With rev-vdW-DF2, we obtain for Cd substituting for Pd (site 2 of 3) in vysotskite (PdS) (P42/m) (1 in 16) (remark: doubtful: it includes the strain energy of another functional's geometry) a substitutional energy of 0.18 eV.
With LDA, we obtain for the point defect Ag_{Mg} in Mg2C3 (C2/m, no. 12) (1 in 24) (remark: doubtful: it includes the strain energy of another functional's geometry) a substitutional energy of 2.94 eV.